Simulation summary

Calculations on hexagonal CrMo2NbN4 [P-6m2] with DFT (PBEsol) yield an electronic density of states near the Fermi level (within about 0.4 eV) of 0.461 states/eV per atom.